When SnGe₂(001) (I4₁/amd, #141) (H-terminated 9.0 Å slab) is calculated with DFT (PBEsol), the electron affinity is 4.12 eV.
We ran mBEEF on a neutral Mg vacancy in MgPt3 (Pm-3m) (32-atom cell) and found that its density of states N(E) averaged over approximately E_F ± 0.4 eV is 0.756 states/eV per atom.
We ran hybrid DFT (HSE06) on a nanosheet of FeCuO (P4/nmm, #129) (1L nanosheet) (remark: not the ground state) and found that its density of states N(E) averaged over approximately E_F ± 0.2 eV is 0.247 states/eV per atom, its spin polarisation in the vicinity of the Fermi level is -41.46 % and its max. atomic spin moment m_s is 3.744 Bohr magnetons.
We ran hybrid DFT (HSE06) on a neutral Pb vacancy (site 3 of 4) in Pb₄Sn₃S₇ (Imm2, #44) (28 atoms per supercell, pure elements as reference) (remark: doubtful: it includes the strain energy of another functional's geometry) and found that its ΔE_f is 1.20 eV.
We ran DFT (r2SCAN) on Cr-site Co in Zn₂CrAl₃O₈ (R-3m, #166) (substituted fraction x = 1/4) (remark: doubtful: the run may have ended in a false, metastable or unconverged electronic or spin state) and found that its net spin magnetisation per cell is 13 Bohr magnetons and its max. atomic spin moment m_s is 3.060 Bohr magnetons.
When Nb substituting for Pt in PtTe2 (P-3m1) (16.7% Nb) is calculated with DFT (r2SCAN), the density of states N(E) averaged over approximately E_F ± 0.4 eV is 0.334 states/eV per atom.
When Al-site Ga (4-fold site) in In₄Al₂N₅As (Cm, #8) (substituted fraction x = 1/6) is calculated with DFT (LDA), the density of states N(E) averaged over approximately E_F ± 0.4 eV is 0.075 states/eV per atom.
When a neutral Cu vacancy in BaCuAs (P213) (24-atom cell, from the pure elements) is calculated with DFT (r2SCAN), the ΔE_f is 0.62 eV.
We ran DFT (PBEsol) on the (11-20) surface of RuCoCu2Al6 (P3m1) (8.2 Å film) and found that its density of states N(E) averaged over approximately E_F ± 0.2 eV is 0.489 states/eV per atom.
When Ba₂SrCl₆ (P-62m, #189) is calculated with DFT (PBEsol), the bulk elastic modulus is 40 GPa.
We ran DFT (LDA) on Zr₂TaMoC₄ (P2/m, #10) and found that its calculated energy band gap is 0.00 eV.
We ran hybrid DFT (HSE06) on Pt-site Al in Y₂PtSi₃ (P6/mmm, #191) (substituted fraction x = 1/4) and found that its density of states N(E) averaged over approximately E_F ± 0.4 eV is 0.244 states/eV per atom.